Task: estimate the r2SCAN+rVV10 result for the band of the C-C stretch of CH2 bonded to C and Ru (mixed with the umbrella of CH3 bonded to C; scissor of CH2 bonded to C and Ru; the higher in wavenumber of 2 such; one mode per cell) at the reacting site after the step Ru(dmbd)(CO)3 → Ru(dmbd)(CO)2* + CO (dmbd = 2,3-dimethylbutadiene) on β-Si3N4(0001) (NH2: 6.0 nm⁻², NH: 6.0 nm⁻²) (1.5 nm² cell) (remark: such values missed their lab check in r2SCAN+rVV10; the product may have lower forms).
Answer: harmonic vibrational frequency 1342 cm⁻¹

Q: What does r2SCAN ΔSCF on HSE06 geometries give for a Zr atom (bonded to 6 O at 2.05 to 2.60 Å; 2.1 Å from the defect's centre; 1.6 Å into the amorphous ZrO2 from the interface) at an O vacancy (charge 0; 1.8 Å into the amorphous ZrO2 from the interface) in a stack of amorphous Al2O3 capped with amorphous ZrO2 (remark: atoms' shifts narrowly missed their lab check; one small model of the interface)?
A: The ΔE_B(Zr 3d) relative to the same atom in the defect-free system is -1.34 eV.

Q: What does a mean-field microkinetic model on rev-vdW-DF2 (worse than guessing on published processes) give for thermally activated (plasma-free) ALD of RuAl on RuAl(100) with Al termination, exposures in the order RuH2(PF3)4, Al(CH3)3, H2 (doses: 10 Pa for 2 s then 100 Pa for 10 s then 100 Pa for 10 s, with 5 s purges) (remark: this model missed its lab check; growth from the precursor alone may be false; no growth of RuAl, with solid AlP favoured; that may be false, as this functional puts deposition too far uphill; not yet steady)?
A: The net growth per cycle (GPC) of Al at 300 °C is 0.039 atoms/nm² and the net growth per cycle (GPC) of Ru at 300 °C is 0.013 atoms/nm².

Q: What does r2SCAN molecular dynamics give for a PKA on the Ga sublattice of hexagonal GaN (gallium nitride) [P63mc, #186] (wurtzite structure, bonded to 4 N, 192-atom cell at 0 K, kicked about 3° off [10-10], 59° from pointing at a bonded neighbour, on a line that passes 0.6 Å from the N atom 3.7 Å ahead, one trajectory after a recoil of 51.4 eV)?
A: The ΔE_pot at 5.66 fs (relative to the pristine crystal) is 2.69 eV, the ΔE_pot at 7.57 fs (relative to the pristine crystal) is 4.03 eV, the ΔE_pot at 11.47 fs (relative to the pristine crystal) is 7.05 eV, the ΔE_pot at 17.59 fs (relative to the pristine crystal) is 15.09 eV, the ΔE_pot at 25.78 fs (relative to the pristine crystal) is 21.27 eV and the ΔE_pot at 38.61 fs (relative to the pristine crystal) is 21.57 eV.

Q: What does r2SCAN+rVV10//rev-vdW-DF2 give for SiH2I adsorbed on a silicon-terminated Mo3Si(110) slab precovered with 8.9 chlorine atoms per nm² (1.35 nm² cell) (remark: the same calculation in rev-vdW-DF2 missed its lab check on clean surfaces; the layer rearranges into a higher form than its reference, and a lower one may exist)?
A: The E_f [SiH4(g)/HI(g)/H2(g) reference] is -0.25 eV.

Q: What does ωB97X-D3(BJ) give for the homogeneous gas-phase protolytic reaction between IrH(PF3)4 and HCl producing IrCl(PF3)4 and H2?
A: The d(Ir–Cl) of the new bond in the first product is 2.40 angstrom, the first-product Mayer bond order for the newly created Ir–Cl bond is 0.65, the Ir Hirshfeld charge (first product) is -0.18 e, the r(H-H) for the newly formed bond in product 2 is 0.76 angstrom and the second-product Mayer bond order for the new H-H bond is 1.00.

Q: What does r2SCAN give for the Ba_Hf–F_i center in monoclinic hafnium oxide (charge -3, on the O site with 3 Hf at 2.04 to 2.14 Å, atom: Ba with 7 O at 2.39 to 2.65 Å and 1 F at 2.54 Å, part of the defect)?
A: The ground-state Bader charge of Ba is 1.57 e.

Task: estimate the HSE06 on r2SCAN geometries result for cleavage on the (100) plane of CaF2 [Fm-3m] (fluorite-type structure, with a stepped cut in a cell of 3.84 × 7.69 Å) (remark: not checked against measurements; may depend on the slab's thickness).
Answer: work of cleavage into two relaxed surfaces with the energetically most favourable structure found at the r2SCAN level 1.588 J/m2